ZrPtGa (space group P-62c), r2SCAN structure | HSE06 + Boltzmann transport with a constant mean free path (remark: the same calculation in r2SCAN missed its lab check; so anisotropic that a polycrystal's value can lie far from the mean) | effective carrier density derived from the magnitude of the averaged Hall coefficient at 295 K: 0.499 ×10²² cm⁻³ | μH/λ at 295 K (mean free path λ in nm): 2.81 cm² V⁻¹ s⁻¹